* amorphous In-Ga-O with In:Ga = 1:2, Ga atom (bonded to 4 O at 1.85 to 1.86 Å), defect-free, quenched sample 8: DFT-r2SCAN (remark: such values missed their lab check; a learned potential made the glass) quadrupole coupling C_Q of ⁷¹Ga -7.1 MHz, field-gradient asymmetry η 0.73
* amorphous phase of In-Ga-Zn-O with 3:1:2 cation stoichiometry, Ga atom (bonded to 4 O; 3.94 Å from the defect) at an O vacancy holding one H (charge -1; as H on metal; the missing O was bonded to 3 In; nearest metals In at 1.9 Å, In at 2.2 Å, In at 2.2 Å, Zn at 3.5 Å and Zn at 3.5 Å): LAK on r2SCAN geometries (remark: such values missed their lab check; a learned potential made the glass; it may ionize in a larger cell; metals trap two of the electrons, and in HSE06 such forms are almost never as stable as charge +1; includes a lasting rearrangement of the glass) quadrupole coupling C_Q of ⁷¹Ga 8.6 MHz
* amorphous In-Ga-Zn oxide (In:Ga:Zn = 1:4:1), Ga atom (bonded to 4 O at 1.84 to 1.93 Å), defect-free, quenched sample 4: HSE06 on r2SCAN geometries (remark: such values missed their lab check; a learned potential made the glass; the sign means little, as η is near 1) quadrupole coupling C_Q of ⁷¹Ga -17.0 MHz
* amorphous In-Ga oxide (In:Ga = 1:5), Ga atom (bonded to 5 O; to 4 O without the defect; 3.12 Å from the defect) at an O vacancy (charge +2; the missing O was bonded to 3 Ga; nearest metals Ga at 1.6 Å, Ga at 2.4 Å, Ga at 3.1 Å, In at 3.3 Å and Ga at 3.6 Å): HSE06 on r2SCAN geometries (remark: such values missed their lab check; a learned potential made the glass; includes a lasting rearrangement of the glass) quadrupole coupling C_Q of ⁷¹Ga -26.0 MHz